first intermediate in the aqueous cleavage of the Si-Si bond of SiH2(OH)-Si(OH)3 (a cluster model of silicon) by F⁻, 3 further explicit waters, etchant at 1 mol/L, associative path; at this point: adduct by ωB97M-V/SMD//B3LYP-D4 → Si-Si Wiberg bond order (bond to the leaving group) 0.86, intrinsic atomic orbital charge on the central Si 0.75 e, intrinsic atomic orbital charge on the leaving Si 1.49 e, Si-F Wiberg bond order (new bond) 0.23
amorphous gallium-zinc oxide (5:1 Ga:Zn), O atom (bonded to 3 Ga and 1 Zn; 2.57 Å from the defect) at an O vacancy (charge 0; the missing O was bonded to 3 Ga; nearest metals Ga at 1.4 Å, Ga at 1.5 Å, Ga at 2.1 Å, Ga at 3.2 Å and Ga at 3.3 Å) by r2SCAN (remark: not checked against measurements; a learned potential made the glass; with the core hole its sign may differ) → initial-state O 1s binding-energy shift (relative to its element's mean in the defect-free film) 0.24 eV, initial-state O 1s binding-energy shift (relative to the same atom without the defect) -0.20 eV